1. NiPtSi2 (P4mm), (110) surface plane, 4.6-Å-thick slab: DFT-LDA surface energy σ 1.0 J/m²